Calculated properties

We ran r2SCAN on an O atom (bonded to 3 In and 1 Ga at 1.89 to 2.26 Å) in InGaZnO₄ (amorphous, low density, 5.24 g/cm³) (quenched, defect-free, sample ID 6) (remark: such values missed their lab check; a learned potential made the glass) and found that its quadrupole coupling C_Q of ¹⁷O is -2.41 MHz and its field-gradient asymmetry η is 0.77.